MnPb4Sn11Te16 (Cm) by r²SCAN+rVV10 => ΔE_f -0.33 eV/atom